Calculated properties

Within PBE0-D3(BJ)//ωB97X-D3(BJ), the gas-phase dissociative ionization e⁻ + GaH3(py) → GaH2(py)⁺ + H + 2 e⁻ (py: pyridine) (remark: not checked against measurements) is found to have a thermochemical onset at 0 K of 8.45 eV. Within RPBE//r²SCAN+rVV10, the reaction GeH2* → GeH* + H* (decomposition of an adsorbed fragment; the group's H moves to a surface Ge atom that is two bonds from its site) bridging the two atoms of one dimer (Ge and Ge) on otherwise clean Si(001)-(2×1) with a Ge top layer (lateral cell area of 2.36 nm²) (remark: r2SCAN+rVV10 missed its lab check on barriers; a lower path may exist; a state with two lone dangling bonds may have a lower, spin-polarized form) is found to have an activation energy barrier (E$_{a}$) of 0.95 eV and a reverse reaction barrier of 0.94 eV. Within PBEsol, the step edge parallel to [01-1] (vicinal tilt toward (111)) between (211) terraces of Mo (No. 229) (unreconstructed monatomic step, vicinal (322) surface, terrace width 9.0 Å, averaged over Mo atoms with coordination number 12 (cutoff 3.25 Å)) is found to have a displacement Δz from the ideal bulk site along the outward normal of the vicinal surface of 0.02 Å, a mean bond strain with respect to the bulk crystal of -1.1 % and a mean energy of the filled d states (E$_{F}$ set to zero) of -2.63 eV. The reaction Si* + F* + NH3(g) → Si(NH2)* + HF(g) at a top Si atom (originally bonded to 3 O and 1 F) on F-covered α-cristobalite SiO$_{2}$(101), 4.9 F per nm² (A = 1.63 nm² per surface cell) was studied in RPBE//r²SCAN+rVV10 (remark: not checked against measurements), where its reaction energy for uptake of the ligand equals 0.79 eV. Within RPBE + dilute-defect thermodynamics, a Pt interstitial in Pt$_{2}$Si (No. 139) (remark: not checked against measurements; may depend on the cell's size) is found to have an effective E$_{f}$ of the defect in stoichiometric material at low T of 2.59 eV. interstitial H near the interfaces of the Hf$_{0.5}$Zr$_{0.5}$O$_{2}$/SiO$_{2}$ stack on Si(001) (4.8 Å into the amorphous Hf0.5Zr0.5O2 from interface 2, the first interface of SiO2 with Hf0.5Zr0.5O2, bonded to 1 O at charge +1, bonded to 1 Hf + 2 Zr at charge -1) was studied in HSE06 (remark: one site in one model; shallow levels aren't counted), where its equilibrium trap charge state with E$_{F}$ at E$_{v}$ of Si equals 1 e and its stable charge state with the Fermi level at the conduction band minimum of Si equals -1 e. Sb on the Si site in beta-Si$_{3}$N$_{4}$ (total spin moment of 0 μB in the -1 charge state and 1 μB in the -2 charge state) was studied in HISS (remark: it has rearranged away from the named sites; this method missed its lab check), where its charge-state transition level (1−/2−) referenced to the VBM equals 5.71 eV and its charge-state transition level (1−/2−) under the CBM equals 0.92 eV. One CH4 molecule in amorphous Si$_{46}$N$_{32}$C$_{26}$H$_{28}$ (SiCN:H, [H] = 21 at.%) (bottleneck in one glass model, ring made of 7 Si, 2 C and 5 N atoms, centred 0.42 Å from the nearest unperturbed host atom, closest guest–host contact H–Si at 1.86 Å) was studied in r²SCAN+rVV10 (remark: the glass is a bond-switching model; bonds of the glass change; for the intact gas, which may also react with the glass), where its length of the diffusive jump over the energy barrier equals 4.1 Å, its maximum displacement of any glass atom between the initial and final states of the hop equals 1.7 Å, its saddle-point energy of that single hop relative to its higher-energy endpoint (lower-precision settings) equals 0.60 eV and its energy barrier for that single jump from its lower-energy side at coarser settings equals 3.53 eV. Within PBEsol, rutile-structured TiO$_{2}$ with Ti-site co-substitution of 1 Dy and 1 Ta per 8-f.u. supercell (lowest-energy arrangement identified, zero stress, space group Cm (No. 8), axes of the ideal rutile cell with a ≤ b) (remark: not checked against measurements; undoped rutile TiO2 comes out much too soft; includes local shifts around the defects) is found to have a mean Ti polar displacement ⟨u$_{a}$⟩ of 0.039 Å, an average Ti polar off-centering along b of 0.039 Å and an average polar displacement of Ti along c of 0.014 Å. Within LAK on r²SCAN geometries, an O atom (bonded to 3 Ga; 2.61 Å from the defect) at an O vacancy holding one H (charge -1; as H on metal; the missing O was bonded to 3 Ga; nearest metals Ga at 1.3 Å, Ga at 1.6 Å, Ga at 2.6 Å, Ga at 3.5 Å and Ga at 3.5 Å) in amorphous Ga2O3 (remark: such values missed their lab check; a learned potential made the glass; metals trap two of the electrons, and in HSE06 such forms are almost never as stable as charge +1) is found to have a ¹⁷O C_Q of 6.01 MHz. the reaction InI$_{3}$(g) + e⁻ → InI$_{2}$⁺(g) + I⁻(g) + e⁻ was studied in r²SCAN-D4//ωB97X-D3(BJ) (remark: not checked against measurements), where its thermochemical onset at 0 K equals 6.98 eV. A hydroxyl's O at interstitial H (charge +1) in low-density amorphous InGaZnO$_{4}$ (5.24 g/cm³) was studied in LAK ΔSCF on r²SCAN geometries (remark: a learned potential made the glass; some sites aren't minima in HSE06; some sites include a lasting rearrangement of the glass), where its intersite spread in the chemical shift of the O 1s photoelectron binding energy (1σ, 31 sites) equals 0.45 eV. Within BEEF-vdW on rev-vdW-DF2 geometries, an ordered monolayer of the carboxylic acid C5H10O2 (R-COOH → RCOO* + H*, R = butyl, H* on a surface anion) on HfO$_{2}$(001) (monoclinic, clean surface) (molecules packed at 2.53 per nm², 2 to a cell) (remark: not checked against measurements; includes a rearrangement of the surface) is found to have an energy of reaction per attached molecule starting from the unfunctionalised substrate and the gas (negative if downhill) of -2.28 eV. The Ni interstitial in trigonal Te (No. 152) was studied in HSE06 (remark: an unsure finite-size correction; a lower state may be missing; this method missed its lab check on levels), where its ZPL (h⁺ capture at q = 0) equals 0.49 eV, its relaxation energy for hole capture in charge state 0 equals 0.21 eV, its average phonon energy for hole capture in charge state 0 equals 14 meV, its S (Huang–Rhys, lower bound) for h⁺ capture at q = 0 equals 14.9, its ΔE$_{b}$ (classical, nonradiative hole capture, q = 0) equals 0.09 eV and its photoluminescence peak energy for radiative recombination of a valence-band hole with the defect in charge state 0 equals 0.28 eV. Within B2GP-PLYP-D3(BJ)//ωB97X-D3(BJ), the electron-induced heterolytic dissociation InBr$_{3}$(CO) → InBr$_{3}$⁻ + CO⁺ in the gas phase (remark: not checked against measurements) is found to have a thermochemical onset at 0 K of 11.93 eV. An O atom (bonded to 4 In; 3.84 Å from the defect) at interstitial H (charge -1; as H on metal; nearest metals In at 1.8 Å, Ga at 2.4 Å, In at 2.6 Å, In at 3.2 Å and Zn at 3.4 Å) in amorphous In-Ga-Zn-O (In:Ga:Zn = 2:1:1) was studied in r2SCAN (remark: not checked against measurements; a learned potential made the glass; usually not the lowest form at this charge; includes a lasting rearrangement of the glass; without the cell's charged background, about 0.2 eV higher per unit of positive charge; with the core hole its sign may differ), where its initial-state O 1s core-level binding energy shift relative to the O average in the defect-free film equals 0.00 eV and its defect-induced initial-state shift in the O 1s binding energy of the same atom equals -0.03 eV. ZnO (P63mc) at a doping level of 1.2×10²¹ cm⁻³ (2.78% substitution of Zn by Nb) (periodic array of neutral dopants, at the undoped r2SCAN lattice, site symmetry m, no spin-orbit coupling) was studied in HSE06 on r²SCAN geometries (remark: not checked against measurements), where its calculated forbidden energy gap of the dopant-free host equals 2.514 eV. Substitutional B in diamond-cubic Ge (at the measured lattice, charge -1, atom: Ge with 1 B at 2.14 Å and 3 Ge at 2.48 to 2.49 Å, 2.1 Å from the defect) was studied in r2SCAN, where its QTAIM atomic charge of Ge in the ground state equals 0.12 e and its change in Ge Bader charge relative to the perfect crystal equals 0.12 e. one H2O molecule on free-standing pristine monolayer InSe was studied in r²SCAN+rVV10 (remark: r2SCAN+rVV10 missed its lab check on the few such cases measured; an electronic state is unsure), where its E(in-pore minimum) − E(sheet) − E(free gas) equals 0.88 eV. Within LAK + Boltzmann transport, the fcc Al(111) surface with an added Al layer whose lattice sites are randomly filled to a coverage of 0.5 ML (2 structures sampled and averaged, surface repeat unit of 111 Å²) (remark: the same calculation in r2SCAN missed its lab check) is found to have a 1 - p (0 for a specular surface) of 0.937 and a one surface's contribution to (ρ − ρ$_{0}$)d in a thick film of 9.06 μΩ cm nm. Within ωB97M-V/SMD//B3LYP-D4, the aqueous cleavage of the Si-Si bond of Si(OH)3-SiH2BH3⁻ (a cluster model of boron-doped silicon) by HF (3 extra explicit H2O, [etchant] = 1 M, associative pathway) (remark: this method missed its lab check) is found to have a ΔG$_{RC}$ relative to isolated reactants (T = 25 °C) of 18.1 kJ mol⁻¹, a ΔG$_{TS1}$ relative to the sum of the isolated reactants (Si–F bond making, T = 25 °C) of 90.5 kJ mol⁻¹, a relative Gibbs energy of the intermediate adduct (25 °C, separated reactants taken as zero) of 65.3 kJ mol⁻¹, a G$_{rel}$ of TS2 (Si–Si scission + 2 H transfers, 25 °C, zero at isolated reactants) of 171.9 kJ mol⁻¹ and a product-complex free energy at 25 °C, referenced to the free reactants of -123.4 kJ mol⁻¹. coherently strained Fe on Ti(0001) was studied in PBEsol (remark: the same calculation in r2SCAN+rVV10 missed its lab check on wetting; the slab's magnetism may be an artefact), where its film growth energy per atom for monolayer 3, referenced to the relaxed bulk metal equals 0.51 eV. Within r²SCAN+rVV10, an unsupported 6-cation-layer ZrO$_{2}$ (001) slab cleaved from the monoclinic P21/c phase (after adsorption of 2 HF per 27 Å² on each of the two surfaces) (remark: not checked against measurements; sensitive to the arrangement of H; the k-mesh can miss a band edge) is found to have a bulk-referenced electron affinity (average of the two surfaces) of 3.20 eV. Within transition-state theory on r²SCAN+rVV10, the reaction Mg-O + H2O → Mg-OH + H-O of one molecule with one Mg-O bond in amorphous-phase MgSiO$_{3}$ (at one 3.04 Å bond picked as typical, with the attacked Mg bonded to 5 O, and the leaving O to 2 Si at angles of 77° and 149° to the bond) (remark: not checked against measurements; a learned potential made the glass; other bonds change too; includes the molecule's move from another atom, where it may react more easily; the attacked bond doesn't fully break; no tunnelling or back reaction) is found to have a base-10 logarithm of the ZPE-inclusive rate prefactor in s⁻¹ at 25 °C of 13.5, a base-10 logarithm of the ZPE-inclusive rate prefactor in s⁻¹ at 400 °C of 13.2 and a base-10 logarithm of the ZPE-inclusive rate prefactor in s⁻¹ at 900 °C of 13.2.